- melt-quenched amorphous Sb-Se-Ge (34 at.% Se and 24 at.% Ge, balance Sb): DFT (r2SCAN) (remark: a learned potential made the glass) static relative permittivity εr 26.1